Computed values

HSE06-D3(BJ)//r2SCAN+rVV10 gives the reaction Fe* + 3 Hacac(g) → Fe vacancy holding 3 H + Fe(acac)3(g) at a top Fe atom (originally bonded to 5 O) on bare α-Fe2O3(01-12) (1.35 nm² cell) (remark: r2SCAN+rVV10 missed its lab check on which materials etch; another spin state is close in energy) a total reaction energy per atom removed of -1.62 eV. ωB97M-V//r2SCAN+rVV10 predicts that the reaction Al* + 3 F* + Zn(C2H5)2(g) → Al vacancy + AlF2(C2H5)(g) + ZnF(C2H5)(g) at a top Al atom (originally bonded to 3 F and 3 O) on fluorinated α-Al2O3(0001), with 10.2 F per nm² (in a rebuilt form of the surface, 1.37 nm² cell) (remark: r2SCAN+rVV10 missed its lab check on which materials etch; the starting site has a lower form; the surface has many rebuilt forms, and lower ones may exist) has a total reaction energy per atom removed of 5.11 eV.